DFT results

Q: What does r2SCAN+rVV10 give for Y substituting for La in LaCoIn5 (P4/mmm) (1 in 4)?
A: The density of states within about 0.4 eV of the Fermi level is 0.419 states/eV per atom.

Task: estimate the vdW-DF-cx result for Pd at the Fe position in L12 Ni3Fe (Pm-3m, #221) (site fraction 1/8).
Answer: density of states within about 0.4 eV of the Fermi level 0.952 states/eV per atom, spin polarisation near the Fermi level -52.54 %, net spin moment of the cell 34.09 μB and largest spin moment on one atom 2.899 μB

Task: estimate the DFT (LDA) result for a neutral Zr-on-Sc antisite in ScZrZn2 intermetallic (Fm-3m, #225) (32-atom supercell).
Answer: density of states within about 0.4 eV of the Fermi level 0.844 states/eV per atom

Task: estimate the r2SCAN+rVV10 result for a neutral vacancy on the W sublattice (site 2 of 2) in TaNbW2Co12 intermetallic (P3m1, #156) (48-atom supercell).
Answer: density of states within about 0.4 eV of the Fermi level 0.683 states/eV per atom, spin polarisation near the Fermi level -42.88 %, net spin moment of the cell 23.44 μB and largest spin moment on one atom 1.384 μB

Task: estimate the HSEsol result for neutral O at an interstitial site in CaAg2Cu9 intermetallic (C2/m, #12) (36-atom supercell).
Answer: density of states within about 0.4 eV of the Fermi level 0.237 states/eV per atom

Task: estimate the DFT-HSE06 result for a neutral vacancy on the Hf sublattice (site 3 of 3) in hafnium gallium carbide (Hf10Ga6C) (P-31m, #162) (34-atom supercell).
Answer: density of states within about 0.4 eV of the Fermi level 0.500 states/eV per atom

Q: What does DFT-r2SCAN give for a neutral Fe-on-Pd antisite (next to 4 Fe, 3 Ni, 3 Pd and 2 Pt) in Fe3PtPd3Ni5 intermetallic (Pm, #6) (24-atom supercell)?
A: The density of states within about 0.4 eV of the Fermi level is 0.634 states/eV per atom, the spin polarisation near the Fermi level is -55.63 %, the net spin moment of the cell is 32.7 μB and the largest spin moment on one atom is 3.374 μB.

Task: estimate the HLE17 result for nickel aluminum germanide (Ni5Al2Ge) (C2/m, #12) (remark: doubtful: the average over energy may be far from the value at the Fermi level itself, and can even change the other way).
Answer: density of states within about 0.4 eV of the Fermi level 0.497 states/eV per atom

Q: What does DFT-r2SCAN give for a neutral Sn-on-Pd antisite in PdCuSn intermetallic (I4/mmm, #139) (30-atom supercell)?
A: The density of states within about 0.4 eV of the Fermi level is 0.320 states/eV per atom.

Task: estimate the rVV10 result for P at the S position (site 3 of 3) in platinum sesquisulfide (Pt2S3) (C2/m, #12) (site fraction 1/18).
Answer: density of states within about 0.4 eV of the Fermi level 0.262 states/eV per atom

Q: What does r2SCAN+D4 give for a neutral vacancy on the Ag sublattice (next to 2 Ag, 3 Al and 7 Zn) in Ag3Zn4Al2 intermetallic (C2/m, #12) (36-atom supercell)?
A: The density of states within about 0.4 eV of the Fermi level is 0.295 states/eV per atom.

Task: estimate the DFT (LDA) result for MoN (P63/mmc).
Answer: density of states within about 0.4 eV of the Fermi level 0.421 states/eV per atom

Task: estimate the DFT-r2SCAN result for Sr substituting for U in UWB4 (Cmmm) (1 in 4).
Answer: density of states within about 0.4 eV of the Fermi level 0.406 states/eV per atom, spin polarisation near the Fermi level 37.36 % and largest spin moment on one atom 1.897 μB

Task: estimate the DFT-PBEsol result for Pt4TiPd3Si2Ge2 (I4mm).
Answer: density of states within about 0.4 eV of the Fermi level 0.463 states/eV per atom and energy of mixing from Pt2Pd2SiGe and Pt2Ti2SiGe in the P4mm structure 49.38 meV/atom

Task: estimate the DFT-HSE06 result for a neutral Sb-on-Sn antisite in calcium tin antimonide (CaSn2Sb) (P4/mmm, #123) (32-atom supercell).
Answer: density of states within about 0.4 eV of the Fermi level 0.440 states/eV per atom

Task: estimate the r2SCAN+D3(BJ) result for a neutral Ta-on-Sn antisite (site 2 of 2) in Ta2Sn3Se10 (P-3m1) (45-atom cell).
Answer: density of states within about 0.4 eV of the Fermi level 0.304 states/eV per atom

Q: What does DFT-PBEsol give for a neutral vacancy on the Zr sublattice in zirconium chromium silicide (Zr2Cr3Si) (P6_3/mmc, #194) (36-atom supercell)?
A: The density of states within about 0.4 eV of the Fermi level is 0.899 states/eV per atom.

Task: estimate the WC result for MgTi2Rh3 intermetallic (P4/mmm, #123).
Answer: density of states within about 0.4 eV of the Fermi level 0.791 states/eV per atom

Q: What does MGGAC give for TaMo2WS8 (Imm2)?
A: The density of states within about 0.4 eV of the Fermi level is 0.221 states/eV per atom.

Q: What does r2SCAN+rVV10 give for Zn substituting for Pd (next to 2 Au and 10 Pd) in Pd7Au (Fm-3m) (1 in 28)?
A: The density of states within about 0.4 eV of the Fermi level is 1.348 states/eV per atom.

Q: What does DFT-r2SCAN give for calcium iridium rhodium silicide (Ca2IrRhSi2) (P2_1/m, #11)?
A: The density of states within about 0.4 eV of the Fermi level is 0.454 states/eV per atom.

Task: estimate the DFT (LDA) result for titanium mononitride (TiN) (Pm-3m, #221).
Answer: density of states within about 0.4 eV of the Fermi level 0.819 states/eV per atom

Task: estimate the HSEsol result for barium lanthanum arsenide (BaLaAs) (Fmmm, #69).
Answer: density of states within about 0.4 eV of the Fermi level 0.707 states/eV per atom

Task: estimate the DFT-r2SCAN result for Ba6Zn6Ge3SnSi2 (P-62m, #189).
Answer: density of states within about 0.4 eV of the Fermi level 0.293 states/eV per atom and energy of mixing from Ba2Zn2GeSn and Ba2Zn2GeSi in the P-6m2 structure -2.611 meV/atom